crystal  space group  functional  states at the Fermi level [per eV per atom]
Ti4V2In3N3  C2/c, monoclinic  DFT (r2SCAN)  0.51